Relaxed structures from a DFT study of Be on Si's site next to Sc on Si's site in SiC (P63mc)

They can include metastable forms and reference structures, such as a clean host or a free molecule. Learned potentials proposed many of the starting structures, and made any amorphous part.

A periodic cell (BeC200ScSi198, charge -2, net moment 1 μB), relaxed in r2SCAN:
400
Lattice="15.3893 0 0 -7.6947 13.3275 0 0 0 20.1545" pbc="T T T"
Si -0.001 0.003 0.006
Si 3.076 0.001 0.001
Si 6.155 0.001 0
Si 9.233 0 -0.001
Si 12.312 0.002 0.003
Si -1.539 2.666 0.008
Si 1.536 2.666 0.008
Si 4.615 2.667 0.002
Si 7.694 2.667 0
Si 10.774 2.666 0.003
Si -3.077 5.33 0.006
Si -0.002 5.329 0.008
Si 3.076 5.331 0.005
Si 6.155 5.331 0.002
Si 9.233 5.331 0.002
Si -4.618 7.996 0.001
Si -1.54 7.996 0.001
Si 1.539 7.996 0.002
Si 4.616 7.996 0.002
Si 7.694 7.997 0.001
Si -6.157 10.662 0.001
Si -3.079 10.662 0
Si -0.001 10.662 0
Si 3.078 10.662 0
Si 6.155 10.663 0.002
C -0.001 0.003 1.893
C 3.077 0 1.885
C 6.154 0 1.886
C 9.231 -0.001 1.884
C 12.31 0.002 1.89
C -1.54 2.666 1.893
C 1.536 2.665 1.893
C 4.616 2.666 1.886
C 7.693 2.666 1.886
C 10.773 2.665 1.89
C -3.076 5.33 1.893
C -0.003 5.33 1.893
C 3.076 5.331 1.89
C 6.154 5.331 1.889
C 9.232 5.331 1.888
C -4.618 7.997 1.887
C -1.54 7.997 1.885
C 1.538 7.996 1.886
C 4.615 7.996 1.889
C 7.693 7.996 1.889
C -6.157 10.662 1.887
C -3.079 10.662 1.887
C -0.001 10.662 1.886
C 3.077 10.661 1.886
C 6.154 10.662 1.888
Si -0.005 1.782 2.543
Si 3.075 1.777 2.526
Si 6.153 1.777 2.52
Si 9.232 1.776 2.518
Si 12.316 1.78 2.535
Si -1.537 4.437 2.543
Si 1.535 4.441 2.536
Si 4.613 4.442 2.524
Si 7.693 4.442 2.522
Si 10.773 4.442 2.524
Si -3.077 7.108 2.521
Si -0.002 7.107 2.526
Si 3.075 7.106 2.524
Si 6.154 7.108 2.522
Si 9.233 7.108 2.522
Si -4.618 9.774 2.52
Si -1.54 9.772 2.521
Si 1.537 9.772 2.52
Si 4.615 9.774 2.522
Si 7.693 9.774 2.522
Si -6.156 12.441 2.521
Si -3.08 12.44 2.521
Si -0.002 12.439 2.519
Si 3.076 12.439 2.518
Si 6.155 12.44 2.524
C -0.006 1.781 4.433
C 3.078 1.775 4.407
C 6.154 1.776 4.411
C 9.227 1.774 4.406
C 12.314 1.779 4.424
C -1.539 4.437 4.433
C 1.536 4.442 4.419
C 4.615 4.442 4.416
C 7.693 4.442 4.415
C 10.77 4.443 4.413
C -3.079 7.112 4.409
C -0.002 7.11 4.407
C 3.076 7.108 4.416
C 6.154 7.108 4.416
C 9.232 7.108 4.415
C -4.618 9.774 4.412
C -1.541 9.774 4.413
C 1.536 9.774 4.411
C 4.615 9.773 4.415
C 7.693 9.773 4.415
C -6.154 12.437 4.409
C -3.079 12.438 4.413
C -0.004 12.438 4.411
C 3.071 12.436 4.406
C 6.154 12.438 4.413
Si 0.004 0.004 5.04
Si 3.076 0.004 5.043
Si 6.153 0 5.038
Si 9.23 -0.001 5.036
Si 12.304 0 5.036
Si 4.61 2.662 5.042
Si 7.691 2.663 5.038
Si 10.768 2.661 5.036
Si -3.074 5.333 5.04
Si 3.068 5.326 5.047
Si 6.152 5.329 5.041
Si 9.235 5.329 5.042
Si -4.615 7.997 5.039
Si -1.537 7.994 5.043
Si 1.532 7.994 5.042
Si 4.612 7.995 5.041
Si 7.694 7.997 5.04
Si -6.155 10.664 5.039
Si -3.079 10.662 5.039
Si -0.002 10.661 5.038
Si 3.073 10.662 5.038
Si 6.154 10.665 5.042
Si -1.534 2.669 5.128
Si 1.535 2.668 5.083
Si -0.001 5.327 5.083
C 1.564 2.652 6.921
C 4.623 2.666 6.926
C 7.688 2.664 6.924
C 10.745 2.66 6.909
C -3.083 5.346 6.911
C 3.076 5.331 6.93
C 6.154 5.331 6.928
C 9.231 5.332 6.929
C 0 5.361 6.921
C -4.62 8 6.924
C -1.547 8.001 6.929
C 1.542 8.003 6.926
C 4.616 7.996 6.928
C 7.693 7.996 6.928
C -6.155 10.659 6.924
C -3.08 10.661 6.927
C -0.003 10.662 6.925
C 3.073 10.658 6.924
C 6.154 10.661 6.929
C -7.685 13.316 6.911
C -4.617 13.32 6.929
C -1.542 13.326 6.925
C 1.532 13.324 6.924
C 4.598 13.307 6.909
C 13.828 2.653 7.009
Si 1.531 0.924 7.542
Si 10.772 0.889 7.548
Si 13.847 0.857 7.539
Si 3.048 3.539 7.544
Be 0.042 3.579 7.506
Si 12.282 3.568 7.539
Si -1.513 6.197 7.542
Si 1.51 6.203 7.544
Si 4.61 0.89 7.552
Si 7.691 0.888 7.554
Si 9.225 3.55 7.558
Si 6.15 3.55 7.554
Si 4.607 6.215 7.556
Si 7.693 6.218 7.557
Si 10.777 6.222 7.558
Si -3.077 8.884 7.555
Si -0.002 8.879 7.552
Si 3.071 8.883 7.554
Si 6.153 8.885 7.557
Si 9.234 8.886 7.556
Si -1.542 11.55 7.554
Si 1.536 11.549 7.554
Si 4.608 11.547 7.558
Si -4.618 11.553 7.555
Si 7.698 11.554 7.558
C 0.322 3.741 9.341
C 13.845 0.661 9.377
C 10.769 0.887 9.447
C 3.129 3.559 9.45
C 12.111 3.665 9.377
C 1.568 6.262 9.45
C 1.536 0.887 9.452
C 4.617 0.886 9.453
C 7.69 0.886 9.452
C 6.156 3.555 9.452
C 9.191 3.552 9.454
C -1.542 6.219 9.452
C 4.622 6.223 9.453
C 7.691 6.222 9.453
C 10.752 6.256 9.454
C -3.08 8.889 9.454
C -0.003 8.888 9.453
C 3.078 8.885 9.452
C 6.155 8.881 9.453
C 9.232 8.885 9.453
C -4.615 11.548 9.454
C 1.534 11.548 9.452
C 4.593 11.516 9.454
C 7.715 11.516 9.454
C -1.541 11.55 9.453
Sc -1.446 2.72 9.801
Si 3.072 0 10.071
Si 9.235 0.002 10.07
Si 1.6 2.668 10.077
Si 4.632 2.663 10.075
Si 7.681 2.665 10.075
Si 10.748 2.68 10.062
Si 3.083 5.335 10.068
Si 6.155 5.331 10.072
Si 9.23 5.332 10.069
Si 12.283 5.346 10.064
Si 0.032 5.383 10.077
Si -4.624 8.008 10.075
Si -1.542 7.992 10.071
Si 1.544 8.012 10.075
Si 4.616 7.997 10.072
Si 7.694 7.997 10.073
Si -6.15 10.651 10.075
Si -3.079 10.662 10.074
Si -0.003 10.662 10.073
Si 3.07 10.652 10.075
Si 6.154 10.66 10.069
Si -1.541 13.326 10.073
Si 4.616 13.3 10.062
Si 7.692 13.296 10.064
C 3.08 -0.001 11.967
C 6.156 0 11.967
C 9.234 0.001 11.964
C 12.311 -0.001 11.961
C -1.525 2.674 12.038
C 1.553 2.663 11.974
C 4.623 2.663 11.97
C 7.693 2.663 11.969
C 10.771 2.667 11.961
C -3.08 5.336 11.964
C 0.004 5.346 11.974
C 3.08 5.333 11.964
C 6.156 5.331 11.966
C 9.233 5.332 11.965
C -4.617 8.001 11.969
C -1.54 8 11.967
C 1.539 8.004 11.97
C 4.616 7.998 11.966
C 7.695 7.997 11.966
C -6.153 10.661 11.969
C -3.077 10.663 11.967
C -0.001 10.664 11.967
C 3.075 10.663 11.969
C 6.156 10.662 11.965
C -7.692 13.324 11.964
Si -0.011 1.787 12.589
Si 3.08 1.776 12.599
Si 6.158 1.777 12.598
Si 9.24 1.78 12.591
Si 12.336 1.792 12.575
Si -1.537 4.429 12.589
Si 1.538 4.442 12.591
Si 4.616 4.442 12.593
Si 7.696 4.442 12.592
Si 10.777 4.441 12.588
Si -3.078 7.105 12.593
Si 0 7.112 12.599
Si 3.076 7.109 12.593
Si 6.155 7.109 12.592
Si 9.235 7.108 12.592
Si -4.617 9.774 12.597
Si -1.539 9.774 12.594
Si 1.539 9.777 12.598
Si 4.617 9.776 12.592
Si 7.695 9.776 12.592
Si -6.159 12.442 12.593
Si -3.079 12.44 12.594
Si 0.002 12.441 12.593
Si 3.083 12.444 12.591
Si 6.156 12.445 12.588
C 0.012 1.772 14.501
C 3.083 1.776 14.498
C 6.157 1.777 14.495
C 9.233 1.777 14.492
C 12.305 1.774 14.493
C 1.539 4.443 14.494
C 4.617 4.443 14.493
C 7.695 4.443 14.492
C 10.774 4.443 14.492
C -1.538 4.457 14.501
C -3.078 7.111 14.494
C 0.001 7.114 14.498
C 3.078 7.109 14.493
C 6.156 7.109 14.491
C 9.234 7.109 14.492
C -4.616 9.775 14.495
C -1.539 9.775 14.493
C 1.539 9.776 14.495
C 4.617 9.775 14.492
C 7.695 9.774 14.492
C -6.154 12.438 14.494
C -3.077 12.439 14.493
C 0 12.44 14.492
C 3.077 12.439 14.492
C 6.156 12.441 14.492
Si 0.002 0.003 15.115
Si 3.078 0 15.115
Si 6.156 0 15.114
Si 9.235 0.002 15.112
Si 12.311 0.005 15.111
Si -1.537 2.667 15.098
Si 1.539 2.664 15.116
Si 4.618 2.666 15.116
Si 7.697 2.666 15.113
Si 10.776 2.664 15.111
Si -3.075 5.333 15.115
Si -0.002 5.333 15.116
Si 3.076 5.33 15.113
Si 6.156 5.331 15.113
Si 9.237 5.33 15.112
Si -4.616 7.997 15.114
Si -1.539 7.998 15.115
Si 1.539 7.998 15.116
Si 4.616 7.998 15.113
Si 7.695 7.997 15.113
Si -6.156 10.664 15.114
Si -3.078 10.663 15.114
Si 0 10.664 15.114
Si 3.078 10.665 15.113
Si 6.156 10.666 15.112
C 0 -0.001 17.008
C 3.078 0 17.006
C 6.156 0 17.005
C 9.234 0.001 17.004
C 12.312 0 17.005
C -1.538 2.667 17.001
C 1.541 2.667 17.008
C 4.617 2.667 17.006
C 7.695 2.667 17.005
C 10.772 2.667 17.005
C -3.079 5.333 17.008
C 0.002 5.333 17.008
C 3.078 5.332 17.006
C 6.156 5.332 17.004
C 9.233 5.332 17.005
C -4.618 7.997 17.005
C -1.54 7.997 17.006
C 1.54 7.997 17.006
C 4.617 7.997 17.004
C 7.694 7.997 17.004
C -6.157 10.662 17.005
C -3.078 10.663 17.005
C 0 10.663 17.005
C 3.079 10.663 17.005
C 6.156 10.663 17.005
Si 1.537 0.89 17.637
Si 4.616 0.889 17.635
Si 7.695 0.889 17.634
Si 10.774 0.89 17.634
Si 13.851 0.892 17.635
Si -0.001 3.554 17.636
Si 3.077 3.555 17.638
Si 6.156 3.555 17.635
Si 9.235 3.554 17.635
Si 12.314 3.554 17.635
Si -1.539 6.219 17.637
Si 1.538 6.219 17.638
Si 4.616 6.22 17.635
Si 7.695 6.22 17.634
Si 10.773 6.219 17.637
Si -3.079 8.885 17.635
Si 0 8.885 17.635
Si 3.078 8.886 17.635
Si 6.155 8.886 17.635
Si 9.233 8.885 17.635
Si -4.618 11.551 17.635
Si -1.539 11.551 17.635
Si 1.539 11.551 17.634
Si 4.617 11.553 17.635
Si 7.694 11.552 17.637
C 1.538 0.889 19.532
C 4.616 0.889 19.53
C 7.694 0.889 19.529
C 10.772 0.889 19.53
C 13.85 0.89 19.532
C -0.001 3.554 19.533
C 3.077 3.555 19.533
C 6.155 3.555 19.53
C 9.233 3.554 19.531
C 12.312 3.554 19.532
C -1.539 6.219 19.532
C 1.538 6.219 19.533
C 4.616 6.22 19.531
C 7.694 6.22 19.53
C 10.772 6.219 19.533
C -3.079 8.885 19.53
C 0 8.885 19.53
C 3.078 8.885 19.53
C 6.155 8.885 19.53
C 9.232 8.885 19.53
C -4.618 11.55 19.53
C -1.54 11.551 19.53
C 1.538 11.551 19.529
C 4.616 11.551 19.531
C 7.694 11.552 19.533

A periodic cell (BeC200ScSi198, net moment 1 μB), relaxed in HSEsol:
400
Lattice="15.3109 0 0 -7.6554 13.2596 0 0 0 20.0429" pbc="T T T"
Si 12.247 0.001 -0.001
Si 7.656 2.652 -0.002
Si 10.716 2.653 -0.001
Si 13.776 2.654 -0.002
Si -3.064 5.305 -0.001
Si 3.063 5.303 -0.001
Si 6.124 5.304 0.001
Si 9.186 5.304 0
Si -4.594 7.957 0
Si 4.595 7.956 -0.001
Si 7.656 7.958 0.002
Si 3.064 10.608 -0.002
Si 6.127 10.608 0.001
C 3.059 0.003 1.873
C 6.128 0.001 1.873
C 9.188 0 1.877
C 12.247 0.001 1.878
C 15.307 0.003 1.873
C 1.526 2.657 1.869
C 4.596 2.654 1.871
C 7.656 2.652 1.879
C 10.716 2.653 1.88
C 13.776 2.655 1.877
C -3.063 5.305 1.879
C -0.001 5.306 1.877
C 3.064 5.302 1.88
C 6.125 5.303 1.882
C 9.186 5.305 1.881
C -4.592 7.958 1.882
C -1.529 7.956 1.875
C 1.534 7.953 1.877
C 4.596 7.954 1.879
C 7.657 7.958 1.885
C -6.123 10.606 1.875
C -3.061 10.607 1.875
C 0.005 10.606 1.873
C 3.066 10.607 1.877
C 6.129 10.607 1.883
Si -0.003 1.771 2.499
Si 3.059 1.779 2.485
Si 6.124 1.768 2.5
Si 9.187 1.767 2.505
Si 12.247 1.769 2.506
Si -1.532 4.422 2.504
Si 1.529 4.423 2.502
Si 4.594 4.417 2.506
Si 7.657 4.42 2.506
Si 10.717 4.421 2.506
Si -3.06 7.073 2.503
Si 0.001 7.073 2.503
Si 3.065 7.07 2.504
Si 6.126 7.071 2.507
Si 9.188 7.072 2.507
Si -4.594 9.727 2.506
Si -1.526 9.723 2.496
Si 1.537 9.721 2.5
Si 4.597 9.722 2.504
Si 7.663 9.727 2.514
Si -6.133 12.372 2.492
Si -3.061 12.377 2.488
Si 0.004 12.373 2.497
Si 3.063 12.375 2.504
Si 6.122 12.377 2.504
C -0.004 1.775 4.382
C 3.056 1.788 4.36
C 6.124 1.765 4.389
C 9.185 1.766 4.392
C 12.246 1.769 4.391
C -1.533 4.423 4.389
C 1.528 4.426 4.387
C 4.595 4.412 4.399
C 7.657 4.419 4.393
C 10.717 4.421 4.392
C -3.058 7.075 4.387
C 0.002 7.075 4.39
C 3.068 7.067 4.39
C 6.128 7.069 4.393
C 9.19 7.073 4.392
C -4.589 9.731 4.399
C -1.52 9.724 4.38
C 1.543 9.718 4.383
C 4.6 9.72 4.388
C 7.67 9.73 4.411
C -6.138 12.373 4.372
C -3.064 12.381 4.369
C 0.007 12.369 4.38
C 3.063 12.373 4.39
C 6.12 12.377 4.387
Si 3.042 0.019 4.935
Si 12.247 0 5.012
Si 15.303 0.008 5.002
Si 4.589 2.64 5.007
Si -1.534 2.656 5.009
Si 1.524 2.659 5.002
Si 7.655 2.65 5.008
Si 10.717 2.653 5.011
Si -3.062 5.307 5.009
Si -0.003 5.308 5.008
Si 3.062 5.301 5.008
Si 6.126 5.301 5.011
Si 9.189 5.306 5.012
Si -4.588 7.957 5.008
Si -1.528 7.959 5.008
Si 1.538 7.952 5.006
Si 4.598 7.954 5.01
Si 7.659 7.956 5.013
Si -6.111 10.622 5.038
Si -3.047 10.613 4.986
Si 0.015 10.6 4.998
Si 3.071 10.604 5.007
Si 6.127 10.61 5.01
Si -1.526 13.25 4.986
Si 1.533 13.256 5.008
C 3.02 0.048 6.769
C 12.243 0 6.891
C 15.299 0.017 6.87
C 4.586 2.62 6.917
C 7.65 2.648 6.892
C 1.521 2.662 6.883
C 10.712 2.653 6.891
C 13.772 2.659 6.887
C -3.064 5.308 6.888
C -0.005 5.311 6.889
C 3.065 5.294 6.891
C 6.122 5.293 6.895
C 9.186 5.306 6.893
C 1.542 7.947 6.886
C -4.583 7.96 6.88
C -1.53 7.966 6.891
C 4.6 7.95 6.89
C 7.657 7.957 6.885
C -3.027 10.62 6.866
C 0.031 10.592 6.875
C 3.076 10.601 6.885
C 6.128 10.605 6.881
C -1.519 13.239 6.865
C 1.528 13.254 6.89
C -6.088 10.641 6.977
Si 4.554 0.811 7.44
Si -4.512 11.604 7.414
Si 1.51 0.895 7.525
Si 7.649 0.877 7.508
Si 10.713 0.883 7.517
Si 13.77 0.893 7.521
Si -0.011 3.543 7.517
Si 3.051 3.525 7.504
Si 6.115 3.521 7.506
Si 9.183 3.537 7.518
Si 12.243 3.541 7.517
Si -1.537 6.196 7.516
Si 1.532 6.181 7.512
Si 4.593 6.184 7.515
Si 7.655 6.188 7.521
Si 10.72 6.193 7.521
Si 0.016 8.829 7.513
Si 3.071 8.835 7.516
Si 6.131 8.843 7.52
Si 9.196 8.816 7.535
Si -3.065 8.856 7.507
Si -1.479 11.471 7.508
Si 1.552 11.482 7.514
Si 4.6 11.49 7.523
Si 7.624 11.529 7.53
C 4.46 0.113 9.198
C -3.965 12.085 9.219
C 1.474 0.905 9.384
C 7.616 0.871 9.395
C 10.694 0.886 9.401
C 13.735 0.918 9.403
C 3.033 3.517 9.397
C 6.097 3.487 9.401
C 9.167 3.531 9.403
C 12.231 3.545 9.401
C -0.023 3.557 9.403
C -1.546 6.207 9.402
C 1.531 6.171 9.399
C 4.588 6.178 9.403
C 7.637 6.165 9.405
C 10.726 6.179 9.405
C 9.191 8.73 9.367
C 0.027 8.802 9.4
C 3.069 8.83 9.403
C 6.127 8.841 9.402
C -3.086 8.898 9.396
C -1.359 11.407 9.399
C 1.572 11.481 9.4
C 4.585 11.488 9.405
C 7.534 11.583 9.361
Sc -5.883 10.817 9.847
Si 12.233 0 10.021
Si 15.274 0.036 10.017
Si 1.483 2.627 10.026
Si 7.652 2.629 10.03
Si 10.707 2.652 10.021
Si 13.757 2.666 10.023
Si -0.016 5.314 10.024
Si 3.053 5.316 10.03
Si 6.115 5.31 10.032
Si 9.183 5.304 10.022
Si 12.243 5.305 10.025
Si 1.549 7.935 10.025
Si -1.535 7.974 10.023
Si 4.603 7.958 10.023
Si 7.664 7.962 10.021
Si 10.705 7.953 10.024
Si 0.1 10.55 10.035
Si 3.085 10.601 10.026
Si 6.132 10.622 10.021
Si -2.912 10.664 10.042
Si -1.503 13.142 10.029
Si 1.522 13.246 10.02
Si 4.548 2.837 10.113
Be 2.848 0.192 10.201
C 3.038 0.01 11.935
C 12.24 0 11.902
C 15.296 0.011 11.906
C 4.578 2.629 11.914
C 7.649 2.646 11.901
C 1.514 2.658 11.905
C 10.71 2.653 11.901
C 13.768 2.66 11.904
C -3.066 5.308 11.904
C -0.007 5.31 11.902
C 3.059 5.298 11.904
C 6.119 5.296 11.904
C 9.183 5.304 11.901
C 1.537 7.948 11.904
C -4.59 7.96 11.904
C -1.534 7.963 11.9
C 4.596 7.951 11.902
C 7.657 7.957 11.902
C -3.053 10.622 11.902
C 0.021 10.593 11.911
C 3.069 10.601 11.906
C 6.127 10.609 11.903
C -1.539 13.246 11.896
C 1.524 13.254 11.899
C -6.113 10.626 11.987
Si 3.022 1.741 12.541
Si 6.131 1.749 12.526
Si -0.016 1.767 12.533
Si 9.186 1.762 12.528
Si 12.243 1.767 12.527
Si -1.538 4.423 12.531
Si 1.518 4.418 12.531
Si 4.589 4.434 12.546
Si 7.658 4.418 12.53
Si 10.715 4.422 12.528
Si -3.067 7.077 12.53
Si -0.002 7.075 12.529
Si 3.066 7.072 12.534
Si 6.132 7.078 12.53
Si 9.187 7.079 12.527
Si -4.604 9.736 12.533
Si -1.525 9.727 12.534
Si 1.546 9.715 12.541
Si 4.606 9.725 12.53
Si 7.678 9.74 12.518
Si -6.129 12.385 12.545
Si -3.101 12.395 12.524
Si 0.001 12.364 12.53
Si 3.062 12.371 12.528
Si 6.123 12.377 12.526
C -0.007 1.773 14.419
C 3.055 1.779 14.425
C 6.119 1.764 14.408
C 9.183 1.766 14.412
C 12.244 1.768 14.413
C -1.535 4.422 14.416
C 1.526 4.423 14.415
C 4.592 4.416 14.418
C 7.654 4.418 14.413
C 10.715 4.42 14.414
C -3.061 7.072 14.415
C -0.001 7.075 14.414
C 3.064 7.069 14.416
C 6.125 7.068 14.414
C 9.187 7.073 14.414
C -4.581 9.722 14.424
C -1.529 9.726 14.416
C 1.536 9.72 14.422
C 4.594 9.721 14.416
C 7.648 9.719 14.418
C -6.137 12.387 14.44
C -3.067 12.377 14.417
C -0.003 12.373 14.413
C 3.059 12.374 14.413
C 6.119 12.376 14.416
Si 3.053 0.002 15.035
Si 15.304 0.002 15.04
Si 4.587 2.647 15.036
Si 7.653 2.649 15.03
Si 1.523 2.655 15.037
Si 10.715 2.652 15.032
Si 13.775 2.654 15.034
Si -3.065 5.306 15.033
Si -0.005 5.307 15.033
Si 3.057 5.303 15.036
Si 6.127 5.305 15.034
Si 9.186 5.307 15.032
Si -4.591 7.959 15.035
Si -1.533 7.957 15.033
Si 1.532 7.953 15.036
Si 4.596 7.956 15.034
Si 7.655 7.96 15.033
Si -6.127 10.61 15.023
Si -3.062 10.611 15.036
Si 0.002 10.605 15.034
Si 3.066 10.606 15.035
Si 6.127 10.606 15.033
Si -1.538 13.253 15.032
Si 1.529 13.257 15.032
Si 4.591 13.258 15.032
C 3.061 0.003 16.917
C 6.124 0 16.912
C 9.185 0 16.911
C 12.246 0.001 16.912
C 15.304 0.003 16.919
C 1.526 2.654 16.916
C 4.594 2.652 16.913
C 7.653 2.651 16.909
C 10.714 2.652 16.911
C 13.775 2.654 16.913
C -0.002 5.306 16.912
C 3.062 5.303 16.913
C 6.124 5.303 16.912
C 9.184 5.304 16.913
C 12.246 5.305 16.913
C -4.594 7.955 16.915
C -1.532 7.957 16.912
C 1.532 7.954 16.914
C 4.594 7.955 16.914
C 7.655 7.954 16.914
C -6.125 10.607 16.911
C -3.061 10.609 16.916
C 0.001 10.608 16.913
C 3.064 10.608 16.914
C 6.123 10.608 16.915
Si 1.527 0.884 17.538
Si 4.592 0.883 17.538
Si 7.655 0.884 17.536
Si 10.716 0.884 17.537
Si 13.775 0.886 17.54
Si -0.005 3.537 17.538
Si 3.06 3.535 17.538
Si 6.124 3.536 17.538
Si 9.185 3.536 17.537
Si 12.245 3.537 17.538
Si -1.534 6.189 17.538
Si 1.53 6.187 17.539
Si 4.593 6.188 17.539
Si 7.655 6.189 17.54
Si 10.716 6.189 17.54
Si -3.064 8.841 17.538
Si 0 8.839 17.538
Si 3.063 8.84 17.539
Si 6.126 8.841 17.539
Si 9.186 8.841 17.537
Si -4.596 11.492 17.536
Si -1.531 11.492 17.538
Si 1.532 11.491 17.537
Si 4.595 11.493 17.54
Si 7.656 11.492 17.537
C 1.529 0.886 19.422
C 4.594 0.884 19.423
C 7.656 0.885 19.421
C 10.717 0.885 19.423
C 13.776 0.887 19.424
C -0.004 3.538 19.422
C 3.062 3.536 19.422
C 6.126 3.537 19.422
C 9.185 3.537 19.423
C 12.245 3.538 19.423
C -1.533 6.188 19.423
C 1.531 6.186 19.424
C 4.594 6.187 19.424
C 7.655 6.189 19.427
C 10.716 6.189 19.426
C -3.062 8.839 19.423
C 0.001 8.839 19.422
C 3.063 8.839 19.424
C 6.125 8.84 19.426
C 9.186 8.839 19.424
C -4.594 11.492 19.422
C -1.529 11.492 19.423
C 1.533 11.492 19.422
C 4.595 11.492 19.426
C 7.656 11.492 19.424
Si 3.06 0.001 20.036
Si 6.126 0.001 20.037
Si 9.188 0.001 20.04
Si 15.308 0.002 20.038
Si 1.527 2.654 20.036
Si 4.595 2.653 20.036
Si -0.002 5.305 20.041
Si -1.531 7.956 20.039
Si 1.532 7.955 20.041
Si -6.124 10.607 20.038
Si -3.063 10.607 20.038
Si 0.002 10.607 20.038
